## vitreous Si4O5N2, reaction Si-N + H2 → Si-H + H-N of one molecule with one Si-N bond, at the bond giving the lowest saddle point located
PBE0-D3(BJ) on r2SCAN+rVV10 geometries results
remark: barely checked against measurements; a learned potential made the glass; probably about 0.2 eV too low, to judge by coupled cluster on molecules
activation barrier (from the molecule's lowest state beside the bond): 0.90 eV

## monoclinic Ga2O3, Be(Ga), charge 0, spin 1/2, on the Ga site with 4 O at a mean 1.84 Å, about Cs symmetry, nucleus: Ga with 4 O at 1.83 to 1.87 Å, 3.36 Å from the atom with the most spin, mean of 2 alike
PBEsol on HSE06 geometries results
remark: the isotropic part lacks core polarization
isotropic ⁶⁹Ga hyperfine coupling a: -10.0 MHz
axial ⁶⁹Ga hyperfine coupling b (A∥ = a + 2b): 0.28 MHz

## HfO4Zr (Pc), Ta(Hf)-H(i), total magnetization (μB): 0 for q = +2, 1 for q = +1
r²SCAN results
remark: one charge is never the lowest (negative U); the pair isn't bound at some charges; such energies were too low in their lab check
vertical photoionization energy (electron release from charge +1): 1.55 eV

## non-crystalline In–Ga–Zn oxide with [In]:[Ga]:[Zn] = 1:4:1, In atom (with a share of the trapped electrons; neighbours O at 2.15, 2.18, 2.22 and 2.24 Å; nearest metal Zn at 2.84 Å; 1.71 Å from the defect) at an O vacancy (charge 0; the missing O was bonded to 1 In, 1 Ga and 2 Zn; nearest metals Zn at 1.7 Å, In at 1.7 Å, Zn at 1.8 Å, Ga at 2.4 Å and Ga at 3.6 Å)
r²SCAN results
remark: not checked against measurements; a learned potential made the glass; with the core hole its sign may differ
initial-state In 1s binding-energy shift (relative to its element's mean in the defect-free film): 0.32 eV
initial-state In 1s binding-energy shift (relative to the same atom without the defect): 0.18 eV